Calculated properties

compound & symmetry & case & functional & remark & energy relative to the Pm ordering with 67% unlike pairs [meV/atom] \\
\hline
ordered Sn$_{0.5}$Ge$_{0.5}$Se$_{0.25}$S$_{0.5}$Te$_{0.25}$ & Pm & ordered, space group Pm, 44% unlike pairs & r²SCAN & doubtful: it includes the strain energy of another functional's geometry & 5.049 \\
intermetallic Au$_2$Ag$_3$Pd$_3$In$_2$ & Pm & ordered, space group Pm, 58% unlike pairs & PBE & doubtful: it includes the strain energy of another functional's geometry & 6.863 \\